DFT results

The etch step (*O)2SiF2 + CHF3(g) → (*O)SiF3 + *OCHF2 (CHF3 breaking the Si-O back bond; once the site has reacted with 1 HF) on a-SiO2 with 4.1 F atoms/nm² (Si site with initial bond lengths Si-F 1.56, 1.57 Å and Si-O 1.60, 1.60 Å, breaking the 1.60 Å bond, 1.45 nm² cell) was studied in r2SCAN+rVV10 (remark: one patch of a glass that a learned potential made; one site of one small amorphous model; the surface is metastable, as it has a lower form), where its change in the cell's outward dipole (at the transition state, from the surface before the step) equals 0.95 e Å and its change in the cell's outward dipole (with the products adsorbed, from the surface before the step) equals 0.06 e Å. Within HSE06 ΔSCF on r2SCAN+rVV10 geometries, a surface Zr atom (bonded to 6 O, and to F of the adsorbate; 1.6 Å below the adsorbate-free surface's top heavy atom; one of 3 alike) beside the adsorbed product of the step WF5* → WF4* + F* (earlier: WF6 dissociates at its bond to F) on clean (-111) face of ZrO2 in the monoclinic phase (surface coverage 0.75 nm⁻²) (remark: its lab check passed, but had no case like this; its calibration, in a metal, may not carry over; the product may have lower forms; less sure for a transition metal in a compound) is found to have a core-level Zr 3d5/2 binding energy (from the vacuum level of the adsorbate-free surface, calibrated to one measured line) of 187.10 eV. an Ga3-coordinated O that takes the place of an N dangling-bond atom near the interface of Si3N4 deposited on polar-face GaN (distance from interface 2 1.1 Å, within GaN, (000-1) N-face in contact with Si3N4) was studied in HSE06 (remark: one site in one model; shallow levels aren't counted; the carrier is trapped on other atoms nearby), where its stable charge with the Fermi level at the VBM of GaN equals 1 e and its stable charge with the Fermi level at the CBM of GaN equals 0.00 e. The Sc_Mg–v_Mg pair in MgO (charge +1, spin 1, about C2v symmetry, nucleus: O with 5 Mg at 2.04 to 2.08 Å, 3.04 Å from the atom with the most spin, mean of 2 alike) was studied in HSE06 (remark: HSE06, which gave the structure, may spread the hole too far), where its isotropic ¹⁷O hyperfine coupling a equals -6.34 MHz, its axial ¹⁷O hyperfine coupling b (A∥ = a + 2b) equals -8.44 MHz, its quadrupole coupling eQVzz/h of ¹⁷O equals -1.32 MHz, its field-gradient asymmetry η equals 0.51, its net spin on the atom (in its Voronoi cell) equals 0.111 electrons and its net s spin on the atom (in its PAW sphere) equals 0.003 electrons. Within harmonic transition-state theory on optB88-vdW//rev-vdW-DF2, the reaction Rh(cod)(Cp)* + O* → Rh(cod)* + cyclo[CH(O)CHCHCHCH]* on Rh(111) precovered with 7.6 O per nm² (1.57 nm² cell, cod: 1,5-cyclooctadiene) (remark: the same calculation in rev-vdW-DF2 missed its lab check on clean surfaces' barriers; the layer rearranges into a higher form than its reference, and a lower one may exist; the layer has a lower arrangement that the search missed; the barrier may be too high, as the path starts above the reactants' lowest state; the search may have missed a lower arrangement of the layer; the barrier may be too low, as DFT didn't follow the whole path; the path may rise further; only an estimate, as no saddle converged; may be too fast, as any rise to the separated fragments isn't counted) is found to have a log10 of the forward rate constant in s⁻¹ (200 °C, per site at unit coverages) of -8.7, a log10 of the forward rate constant in s⁻¹ (300 °C, per site at unit coverages) of -5.1 and a log10 of the forward rate constant in s⁻¹ (400 °C, per site at unit coverages) of -2.6. A kink on the close-packed B-type step (triangular microfacet) on the (111) surface of cubic Co (Fm-3m) (7-fold coordinated Co site (neighbors within 2.94 Å) on vicinal (9 11 5) with 7.1 Å wide terraces and a kink–kink distance of 6.1 Å, no reconstruction) was studied in PBEsol, where its outward displacement from the bulk site (normal to the vicinal surface) equals -0.12 Å, its mean change in its bond lengths from the bulk equals -2.4 %, its centre of its occupied d states (relative to the Fermi level) equals -2.02 eV and its atomic magnetic moment equals 1.79 μB. Within PW6B95-D3(BJ)//ωB97X-D3(BJ), the gas-phase reaction MoCp2 + cyclo[NHSiH2NHSiH2] → MoH(cyclo[NSiH2NHSiH2])Cp2 (second reactant: a molecular model of a silazane ring of two Si; surface modeled: silicon nitride) (remark: not checked against measurements; a structure keeps a stray imaginary mode) is found to have an activation enthalpy at 298 K (from separated reactants, triplet path) of 125.6 kJ/mol. Within r2SCAN+rVV10, RuCp2 adsorbed on hydroxylated α-Al2O3(0001), with 5.1 terminal OH and 5.1 bridging OH per nm² (coverage 0.73 per nm², intact) (remark: a bond of the surface opens) is found to have a deformation energy of the surface of 0.26 eV, a deformation energy of the adsorbate of 0.06 eV, an interaction energy of the deformed adsorbate and surface of -1.31 eV and a nonlocal dispersion term of the adsorption energy of -0.45 eV.